Computed values

CdMnCl4 (P2/m) by DFT-HSE06 => maximum spin magnetic moment on a single atom 4.579 μ_B
BeGeAs2 (R3m), (11-20) surface, film 7.6 angstroms in thickness by RPBE => E_vac − E_VBM 4.88 eV